Simulation summary

1. As1 Se4 V1 (space group P-6m2, No. 187), keeping the SbVSe4 lattice: optB88-vdW calculated VBM–CBM gap 0.00 eV
2. Cd1 Mg1 O4 Pb2 (space group P4mm, No. 99): r²SCAN+rVV10 (remark: doubtful) directional harmonic mean hole mass ⟨1/mh*⟩⁻¹ 1.039 m_e
3. ordered W0.5Mo0.5S2 (space group P-6m2, No. 187): PBE+D3(BJ) cell volume per atom 17.3 Å3/atom
4. C1 N5 Nb5 Zr1 (space group P3m1, No. 156): PBE (remark: doubtful: it includes the strain energy of another functional's geometry) ΔHf -1.27 eV per atom